Computed values

Crystal, Symmetry, System, Functional, Result
Ag2HgGeSe4, "Pmn2_1, no. 31", "+2% (001) biaxial strain, out-of-plane dimension fixed", r²SCAN, average nearest-neighbor distance 2.499 Å; smallest first-neighbour distance of mercury 2.678 Å; distance from Hg to its farthest first-shell neighbor 2.772 Å
SnSiC2, Pmm2, -, PBEsol, formation energy per atom 0.70 eV per atom
La4Cu4O4SSe3, "P4mm, no. 99", uniaxial strain ∥ [110]: +0.8%, PET-MAD-S 1.6 (machine-learned potential), strain energy per atom 0.443 meV/atom; tension-positive uniaxial stress 0.973 GPa
Cu5Ge, "R32, no. 155", -, PET-OMat-S (machine-learned potential), atomic volume 12.4 Å^3/atom
Ba4Bi2S, "I4/mmm, no. 139", under an applied pressure of 3 GPa, SG4, atomic volume 39.6 Å^3/atom
Cu2CrSe4, "Aem2, no. 39", -, rev-vdW-DF2, "near-Fermi-level density of states (DOS, window half-width ≈ 0.4 eV) 0.589 states/eV per atom; spin polarisation near the Fermi level 24.05 %; maximum local spin moment 1.205 μB; total-energy difference E − E(ordered I-42m) 135.1 meV/atom"
Ge8Si7C, "R3m, no. 160", -, r²SCAN, formation energy per atom 0.17 eV per atom
CdSnO2, "Imma, no. 74", -, rVV10, atomic volume 17.9 Å^3/atom
ordered Zr0.5Ti0.5N, "C2, no. 5", under biaxial strain of -1.5% in the (010) plane, r²SCAN, distance from Ti to its farthest first-shell neighbor 2.268 Å; out-of-plane strain ε⊥ for the (010) orientation 1.052 %
ordered MgMnS1.5Te0.5, "R3m, no. 160", using the Mg2Hg2S3Te cell parameters, HSE06, maximum local spin moment 4.565 μB
KYO2, "P6_3/mmc, no. 194", under an applied pressure of 10 GPa, HSE06, "calculated direct gap Eg,dir 6.003 eV; polycrystalline shear modulus in the Voigt-Reuss-Hill approximation 66.39 GPa; Hill Young's modulus EH 170.3 GPa; stiffness matrix element C11 256.9 GPa; stiffness matrix element C12 93.60 GPa; stiffness matrix element C13 71.11 GPa"
ordered In0.2Al0.8As0.2Sb0.8, "Imm2, no. 44", -, PBEsol, calculated energy band gap 0.90 eV
Au3AgSn3, Cm, +0.5% biaxial strain in the (100) plane, r²SCAN, distance from Sn to its farthest first-shell neighbor 3.238 Å; out-of-plane strain ε⊥ for the (100) orientation -0.660 %
Pb2Ge3C, Cm, -, PBEsol, "near-Fermi-level density of states (DOS, window half-width ≈ 0.2 eV) 0.146 states/eV per atom"
C4H8N2S2, "C2/c, no. 15", -, HSE06+D3, calculated energy band gap 4.89 eV
Pt10PbGe, "Pmmm, no. 47", using the Pt10SnPb cell parameters, HISS, "near-Fermi-level density of states (DOS, window half-width ≈ 0.4 eV) 0.523 states/eV per atom"